{"compound": "W2N", "space_group": "I41/amd", "method": "PBEsol + non-self-consistent spin-orbit coupling on rescaled r2SCAN geometries", "remark": "not checked against measurements", "area-normalised bulk conductance in the ballistic limit ([110] direction, 300 K) [×10¹⁵ S/m²]": 0.882}
{"compound": "AlOs", "space_group": "Pm-3m", "method": "PBEsol on rescaled r2SCAN geometries", "remark": "not checked against measurements", "area-normalised bulk conductance in the ballistic limit ([1-10] direction, 300 K) [×10¹⁵ S/m²]": 1.37}
{"compound": "HfSi2", "space_group": "Cmcm", "method": "PBEsol on rescaled r2SCAN geometries", "remark": "not checked against measurements", "area-normalised bulk conductance in the ballistic limit ([1-10] direction, 300 K) [×10¹⁵ S/m²]": 0.259}
{"compound": "Al2Au", "space_group": "Fm-3m", "method": "PBEsol on rescaled r2SCAN geometries", "remark": "not checked against measurements", "area-normalised bulk conductance in the ballistic limit ([011] direction, 300 K) [×10¹⁵ S/m²]": 0.717}
{"compound": "Al3Pt2", "space_group": "P-3m1", "method": "RPBE on rescaled r2SCAN geometries", "remark": "not checked against measurements", "area-normalised bulk conductance in the ballistic limit ([0001] direction, 300 K) [×10¹⁵ S/m²]": 0.323}
{"compound": "Ta2N", "space_group": "P-3m1", "method": "DFT (r2SCAN)", "remark": "not checked against measurements", "area-normalised bulk conductance in the ballistic limit ([11-2-3] direction, 300 K) [×10¹⁵ S/m²]": 0.868}